First-principles data

Compound & Space group & Method & Calculated energy band gap [eV] \\
\hline
monoclinic Ca$_2$GaPbN & P2$_1$/m, no. 11 & r2SCANh & 0.00 \\